Calculated properties

Ca5Bi [No. 65] by r2SCAN -> hyperbolic spectral bandwidth Δ(ħω) 0.00 eV, average interband contribution to Im(ε) in the 800–2500 nm range 21
Pt2AuIn [No. 139] by r2SCAN -> hyperbolic spectral bandwidth Δ(ħω) 0.00 eV, average interband contribution to Im(ε) in the 800–2500 nm range 21